DFT (PBE) predicts that Al3P2Sb (P3m1) has an enthalpy of formation of -0.41 eV atom⁻¹.

DFT (PBEsol) gives B2NP (R3m) an enthalpy of formation of -0.35 eV atom⁻¹.

MACE-MPA-0 (machine-learned potential) gives Ag3GaO3 (R32) an enthalpy of formation of -0.55 eV atom⁻¹.

r2SCAN+D3(BJ) predicts that stannite Cu2HgSiTe4 (I-42m) (remark: doubtful: it includes the strain energy of another functional's geometry) has an enthalpy of formation of -0.14 eV atom⁻¹.

DFT (PBE) gives Cd3SeTe2 (I-4m2) an enthalpy of formation of -0.47 eV atom⁻¹.

DFT-LDA predicts that HfRu2N3 (P-3m1) (remark: doubtful: it includes the strain energy of another functional's geometry) has an enthalpy of formation of -0.55 eV atom⁻¹.

SevenNet-0 (machine-learned potential) predicts that YAl3N4 (P3m1) has an enthalpy of formation of -1.27 eV atom⁻¹.

SCAN gives WTiO4 (Cmmm) (remark: doubtful: it includes the strain energy of another functional's geometry) an enthalpy of formation of -2.63 eV atom⁻¹.

PBE+D3(BJ) predicts that Li3La (P4/mmm) (remark: doubtful: it includes the strain energy of another functional's geometry) has an enthalpy of formation of 0.30 eV atom⁻¹.

DFT (PBE) gives In3P2As (P3m1) an enthalpy of formation of -0.26 eV atom⁻¹.

PET-OMat-S (machine-learned potential) predicts that CaTlGaN2 (Cm) has an enthalpy of formation of -0.20 eV atom⁻¹.

PET-OMat-S (machine-learned potential) gives PdAu2Cu3Sn2 (Pm) an enthalpy of formation of -0.12 eV atom⁻¹.

LAK gives Ge2BiIn3Se8 (C222) (remark: doubtful: it includes the strain energy of another functional's geometry) an enthalpy of formation of -0.29 eV atom⁻¹.

PET-MAD-S 1.6 (machine-learned potential) predicts that Ga4Al2N3Sb3 (Cm) has an enthalpy of formation of -0.22 eV atom⁻¹.

DFT-LDA gives Ge11Si (P3m1) an enthalpy of formation of 0.01 eV atom⁻¹.

DFT (PBE) predicts that Dy3Cr2Si2As (Cmcm) has an enthalpy of formation of -0.66 eV atom⁻¹.

PET-OMat-S (machine-learned potential) gives Ti2ZrMoC4 (C2/m) an enthalpy of formation of -0.66 eV atom⁻¹.

Experimentally, CuBiS2 (Pnma) has a formation enthalpy of -138.2 kJ/mol (298 K, EMF). MACE-MPA-0 (machine-learned potential) predicts that CuBiS2 (Pnma) has an enthalpy of formation of -0.29 eV atom⁻¹.

DFT (PBEsol) gives Hf2SnO6 (Immm) an enthalpy of formation of -2.81 eV atom⁻¹.

DFT (PBE) gives Ge8Si7C (Cm) (remark: doubtful: it includes the strain energy of another functional's geometry) an enthalpy of formation of 0.15 eV atom⁻¹.

PET-OMAD-S (machine-learned potential) predicts that ordered Sn0.2Si0.8C (P3m1) has an enthalpy of formation of 0.04 eV atom⁻¹.

DFT (PBEsol) predicts that Hf2Zr2TiO10 (R-3m) has an enthalpy of formation of -3.35 eV atom⁻¹.

SevenNet-l3i5 (machine-learned potential) gives ordered Hg0.5Zn0.5Se (P3m1) an enthalpy of formation of -0.43 eV atom⁻¹.

PBE+D3 predicts that In7Bi (P-6m2) (remark: doubtful: it includes the strain energy of another functional's geometry) has an enthalpy of formation of 0.01 eV atom⁻¹.

DFT (PBEsol) gives CoCuAl (F-43m) an enthalpy of formation of 0.26 eV atom⁻¹.

DFT (PBEsol) gives YCuTi2O6 (Pmn2_1) an enthalpy of formation of -2.85 eV atom⁻¹.

PW91 gives GeHf3O8 (Cmmm) (remark: doubtful: it includes the strain energy of another functional's geometry) an enthalpy of formation of -2.99 eV atom⁻¹.

PBE+U predicts that Ca2FeReO6 (P21/c) has an enthalpy of formation of -2.57 eV atom⁻¹.

PET-OMat-S (machine-learned potential) predicts that V6BiSb (P-6m2) has an enthalpy of formation of 0.05 eV atom⁻¹.

PW91 predicts that CrMn2GaN (Pmm2) (remark: doubtful: it includes the strain energy of another functional's geometry) has an enthalpy of formation of -0.27 eV atom⁻¹.

r2SCAN+SOC gives TiW3 (Ama2) (remark: doubtful: it includes the strain energy of another functional's geometry) an enthalpy of formation of 0.08 eV atom⁻¹.

PET-MAD-S 1.6 (machine-learned potential) gives technetium mononitride (Fm-3m) an enthalpy of formation of 0.42 eV atom⁻¹.